Simulation summary

## Si, copper–germanium complex (Cu(i)–Ge(Si)), charge 0, spin 1/2, about C2v symmetry, nucleus: Si with 4 Si at 2.36 Å, 4.71 Å from the atom with the most spin, mean of 2 alike
HSE results
remark: probably depends on the cell's size; the isotropic part lacks core polarization
isotropic hyperfine interaction with the ²⁹Si nucleus: -26.7 MHz
anisotropic HF interaction constant b for ²⁹Si (defined by A∥ = a + 2b): -0.35 MHz